Computed values

Compound	Symmetry	Theory	Result
Al₂K₃O₁₂V₃	No. 230	DFT (r2SCAN)	net moment 0.0 μB per atom
AsH₃Ni₂O₆	No. 8	r2SCAN+rVV10	largest atomic moment 1.65 μB; magnetisation 0.00 T; lead of parallel spins over the best other order -7 meV per magnetic atom